First-principles data

crystal, space group, case, method, result
C20H12FeN8Pt, P-1, positive charge carriers (holes), r²SCAN + SOC, peak relaxation-time-normalized power factor at 300 K 7.8 ×10¹⁰ W/(m K² s); peak relaxation-time-normalized power factor at 600 K 15 ×10¹⁰ W/(m K² s); peak relaxation-time-normalized power factor at 900 K 16 ×10¹⁰ W/(m K² s)
brannerite-type CuV2O6, C2/m, Cu 2p3/2 core level, HSE06 hybrid DFT, binding energy relative to the valence band maximum 928.53 eV